formula, space group, case, method, remark, result
pristine monoclinic HfO2(001), -, "surface O atom (bonded to 2 Hf, and to B of the adsorbate; 0.2 Å above the adsorbate-free surface's top heavy atom) beside reacted B2H6 (split into BH2 (on Hf and O) and BH4 (on Hf)), adsorbate coverage of 0.95 per nm²", HSE06 ΔSCF on r2SCAN+rVV10 geometries, "its lab check passed, but had no case like this; the surface is metastable, as it has a lower form; other products may be lower", "O 1s binding energy (referenced to the vacuum level of the adsorbate-free surface, calibrated to one measured line) 537.54 eV; O 1s core-level shift with respect to the substrate line 1.50 eV"
diamond cubic Si, -, "Cl at an interstitial site, charge 0, spin 1/2, about C2 symmetry, nucleus: Si with 4 Si at 2.35 to 2.36 Å, 4.46 Å from the atom with the most spin, mean of 2 alike", HSE06, the cell is far too small for this state; sensitive to the k-mesh, net unpaired spin inside the atomic Voronoi polyhedron 0.004 electrons; s-projected spin magnetization within the atom's PAW sphere 0.002 electrons
wurtzite GaN, No. 186, "complex of a B dopant on a Ga site and a Zn dopant on a Ga site, ground-state configuration in each charge state", HSE06, not checked against measurements, "lowest principal value of the force dipole tensor at defect charge q = 0 (positive when it dilates the crystal) -11.5 eV; P_2 (q = 0), elastic dipole tensor eigenvalue with P_1 ≤ P_2 ≤ P_3 (positive for expansion) -7.3 eV; highest principal component of the elastic dipole tensor, P_max (charge state 0, positive for expansion of the host) 1.1 eV"
acetic acid adsorbed on bare anatase TiO2(001), -, "coverage 0.78 per nm², intact", r2SCAN+rVV10, "the real surface's reconstruction is left out; the surface is metastable, as it has a lower form; at best metastable, as a reacted form is lower in r2SCAN+rVV10; a bond of the surface opens", "shortest adsorbate–surface O–Ti distance 1.79 Å; shortest adsorbate–surface C–O distance 1.41 Å; shortest hydrogen bond (O-H···O), adsorbate H to acceptor 1.85 Å; maximum adsorption-induced C–O bond length change 0.196 Å; largest change in C-C bond length on adsorption 0.016 Å; maximum adsorption-induced O–H bond length change 0.012 Å"
NiSi, No. 62, "F-O pair (F off-centre on a vacant Si site and O off-centre on a vacant Ni site), MnP type structure, 96-site supercell, 4.93 Å apart, on lattice sites 3.75 Å apart, sharing no host neighbours, F beside 3 Ni, O beside 3 Si", r²SCAN, "not checked against measurements; may include binding to the vacancies beside the guests; the interaction reaches far, so further shells and periodic images may matter", pair binding energy (positive when binding is favorable) 0.099 eV
α-quartz SiO2, No. 154, "complex of a N dopant on an O site and Li at an interstitial site, charge +1, spin 1/2, about C1 symmetry, nucleus: Si with 3 O at 1.60 to 1.61 Å and 1 N at 1.73 Å, 1.73 Å from the atom with the most spin", DD-PBE0 on HSE06 geometries, the isotropic part lacks core polarization, isotropic hyperfine interaction with the ²⁹Si nucleus 37.4 MHz; anisotropic ²⁹Si hyperfine constant b (A∥ = a + 2b) -0.64 MHz
"elementary step HCOOH* ⟶ COOH* + H* on a Ru(10-15) surface precovered with 2,3-dimethylbutadiene at 1.2 nm⁻²", -, "1.69 nm² cell, dmbd: 2,3-dimethylbutadiene", RPBE//rev-vdW-DF2, the clean surface was searched harder than the layer; the clean surface's cell may differ in width; the clean surface's value is doubtful, "E_TS(covered) − E_TS(clean), both relative to the gas phase 0.27 eV"
an O vacancy near the interface of orthorhombic HfO2(100) on amorphous SiO2, -, "3.0 Å into the orthorhombic HfO2 from interface 1, total charge 0, reaction: among the atoms of the O vacancy + H2, a step that breaks Hf-H and forms Hf-H and Hf-H", HSE06, "one path at one site in one model; the start was held apart, and is no minimum; not checked against measurements", reaction energy -0.58 eV
a-Ga2O3, -, "one Kr atom, at one cell's bottleneck, in a ring of 6 Ga and 6 O atoms, centred 1.69 Å from the nearest atom of the undisturbed glass, closest contact Kr to O 2.55 Å", transition-state theory on r2SCAN+rVV10, not checked against measurements; a learned potential made the glass; bonds of the glass change; uncertain by an order of magnitude or more; a real film may be far more permeable, "log10 permeability coefficient (mol m⁻¹ s⁻¹ Pa⁻¹) for that cell at 25 °C, dilute gas -91.8; log10 permeability coefficient (mol m⁻¹ s⁻¹ Pa⁻¹) for that cell at 200 °C, dilute gas -63.3; log10 permeability coefficient (mol m⁻¹ s⁻¹ Pa⁻¹) for that cell at 400 °C, dilute gas -48.8"
fcc Au, -, "diffusion of Au-site Mg via Au vacancies, path: the lowest for long-range travel", r²SCAN, -, migration barrier 0.50 eV
CHCHCHCHCHCH(a) → 2 CHCHCH(a) over Ir(100), -, -, optB88-vdW//rev-vdW-DF2, the same calculation in rev-vdW-DF2 missed its lab check, "forward barrier E_a,fwd, referenced to the adsorbed reactant 1.31 eV"
Ti diffusion along the Σ5 (310)[001] symmetric tilt grain boundary in fcc Rh, -, -, r²SCAN, this method missed its lab check, segregation energy relative to the most stable site in bulk Rh (negative = favourable) -0.17 eV
Cu(111) clean surface, -, "reaction Br* + H* → HBr (ligand's removal by adsorbed hydrogen; following HBr → Br* + H*), surface supercell of 0.88 nm²", r2SCAN+rVV10, -, "zero-point correction to ΔE_rxn, to the separated products -0.02 eV"
C, Fd-3m, "Au on C's site, net spin 3 μB at charge 0 and 2 μB at charge -1", HISS, -, mass-weighted displacement ΔQ between charge states 0 and -1 1.42 amu^½ Å; largest atomic displacement between the 0 and -1 charge states 0.09 Å
reaction NiCp(NO)* → Ni(Cp)* + NO* on Al/Ni-terminated NiAl(110) precovered with 22.4 Ni per nm², -, A = 0.94 nm², harmonic transition-state theory on r2SCAN+rVV10//rev-vdW-DF2, "the same calculation in rev-vdW-DF2 missed its lab check on clean surfaces' barriers; the surface itself rearranges; may include the slab's own magnetism; the layer rearranges into a higher form than its reference, and a lower one may exist; an adsorbed state may be short-lived; may be too fast, as any rise to the separated fragments isn't counted", "log10(k_1/s⁻¹), forward step, T = 200 °C 10.8; log10(k_1/s⁻¹), forward step, T = 300 °C 11.0; log10(k_1/s⁻¹), forward step, T = 400 °C 11.2"
V_N–H complex near the SiO2/polar GaN interface, -, 1.3 Å into the GaN from its (0001) gallium-face interface with SiO2 (interface 1), HISS, one site in one model; the defect moves or rebonds away from this site; includes a wider rearrangement of the stack; an unsure charge correction; its depth differs with its charge; not checked against measurements, "energy of reaction for passivation, with the atomic chemical potential fixed by H2 molecules and E_F at the centre of the GaN band gap (negative if energy is released) 0.06 eV"
"zinc-blende ZnS(110), with one H2S for each top Zn, a third of them split into SH and H", -, "band of the scissor of SH2 bonded to Zn (the lower in wavenumber of 2 such; one mode per cell) at the reacting site after the step S-H* + SiMe3(NMe2) → S-SiMe3* + HNMe2, 1.2 nm² cell", PBEsol, not checked against measurements; the product may have lower forms, IR intensity per cell from the dynamic dipole normal to the surface 0.0 km/mol
α-Al2O3, -, "Ru at an interstitial site, charge +1, spin 1/2, about Ci symmetry, nucleus: Ru with 6 O at 2.08 to 2.23 Å and 2 Al at 2.23 to 2.24 Å, part of the defect and with the most spin", PBEsol on HSE06 geometries, -, net unpaired spin inside the atomic Voronoi polyhedron 0.716 electrons
"bare cubic TaN(100), distorted", -, "C atom (bonded to 3 H and Pt; C-Pt 2.12 Å) of intact adsorbed Pt(MeCp)Me3, coverage 0.65 per nm²", r2SCAN ΔSCF on r2SCAN+rVV10 geometries, "not checked against measurements; the thin slab distorts; the surface is metastable, as it has a lower form; partly dissociated, with a bond stretched by over 18%; the slab is probably too thin, so it may be 0.4 eV off", "C 1s binding energy plus the adsorbate-free surface's work function, minus the 1s binding energy of C bonded to 3 H and Pt in gas-phase Pt(MeCp)Me3 -2.08 eV; initial-state part of the C 1s shift (relative to C bonded to 3 H and Pt in gaseous Pt(MeCp)Me3, after adding the adsorbate-free surface's work function) -0.13 eV; final-state (screening) part of the C 1s shift (relative to C bonded to 3 H and Pt in gaseous Pt(MeCp)Me3, after adding the adsorbate-free surface's work function) -1.95 eV"
gas-phase protolysis Pt(CH3)3Cp + CH3CH2OH → Pt(CH3CH2O)(CH3)2Cp + CH4, -, -, PW6B95-D3(BJ)//ωB97X-D3(BJ), the same calculation in ωB97M-V missed its lab check on transition metals' reaction enthalpies, enthalpy change from reactants to products at 298 K 18.8 kJ/mol
lone Ag adatom on an octahedrally coordinated (1T) SnS2 monolayer, -, no chemical reaction with the support, PBEsol, the same calculation in r2SCAN+rVV10 missed its lab check, "atomic binding energy to the surface, referenced to the atom in vacuum (positive if bound) 1.94 eV"
monoclinic ZrO2, P21/c, "Cl on O's site next to Mg on Zr's site, charge 0, spin 1/2, on the O site with 3 Zr at a mean 2.09 Å, about C1 symmetry, nucleus: Zr with 7 O at 2.05 to 2.33 Å, 2.15 Å from the atom with the most spin", HSE06, this charge is never the stable one, quadrupole interaction constant eQV_zz/h for zirconium-91 27.3 MHz; η_Q 0.85; net unpaired spin inside the atomic Voronoi polyhedron -0.010 electrons; s-projected spin magnetization within the atom's PAW sphere -0.002 electrons; p contribution to the site's PAW-sphere spin magnetisation -0.001 electrons; atomic d spin population ρ_d (PAW sphere) -0.008 electrons
wurtzite AlN, No. 186, "complex of a Ga dopant on an Al site and a S dopant on a N site, charge 0, spin 1/2, about Cs symmetry, nucleus: Ga with 3 N at 1.96 to 1.97 Å, 1 S at 2.36 Å and 1 Al at 2.63 Å, part of the defect and with the most spin", PBEsol on HSE06 geometries, the isotropic part lacks core polarization, isotropic hf interaction constant a of ⁶⁹Ga 1301 MHz; Ga-69 dipolar hyperfine constant A_dip (A∥ = A_iso + 2A_dip) 60.5 MHz
a-In-Ga-O (cation ratio In:Ga = 1:5), -, "Ga atom (bonded to 4 O; 3.68 Å from the defect) at interstitial H (charge -1; as H on metal; nearest metals Ga at 1.6 Å, Ga at 2.9 Å, In at 3.4 Å, In at 3.4 Å and Ga at 3.5 Å)", r²SCAN, such values missed their lab check; a learned potential made the glass; usually not the lowest form at this charge, ⁷¹Ga quadrupole coupling C_Q (eQV_zz/h) 12.5 MHz; asymmetry parameter η of the electric field gradient tensor 0.58